Calculated properties

Ti3Br2Cl4 (No. 1)
functional: r2SCAN+D3(BJ)
mixing energy relative to TiCl2 and TiBr2 in the R3m structure: 4.742 meV atom⁻¹

Ti3Br5Cl (No. 8)
functional: HSE06+D3
mixing energy relative to TiCl2 and TiBr2 in the R3m structure: 4.067 meV atom⁻¹